[Ce(NO2)(H2O)7]²⁺ dissolved in water, distorted capped square antiprismatic, doublet, ligand bound by 2 O; ligand, in any protonation state: nitrite; ωB97M-V/SMD//B3LYP-D4 with no outer waters; lowest Wiberg bond order from Ce to the ligand's O: 0.26; max. Wiberg bond order Ce···O (ligand): 0.29; minimum Ce–water Wiberg bond order: 0.29; WBI_max(Ce–OH₂): 0.31